crystal, symmetry, theory, formation energy [eV per atom]
V3Sc2Sb4, "Cm, no. 8", r2SCAN+rVV10, -0.61